First-principles data

| compound | case | functional | shortest P–Be bond length, q = -5 [angstrom] | distance of the P atom from the lattice site, charge -5 [angstrom] |
|---|---|---|---|---|
| wurtzite beryllia | P_Be | DD-RSH-CAM | 2.09 | 0.45 |